DFT results

At the r2SCAN+D3(BJ)-ATM level, ordered Sc$_{0.25}$In$_{0.5}$Al$_{0.25}$N in Pmm2 shows an energy of formation of -0.79 eV/atom.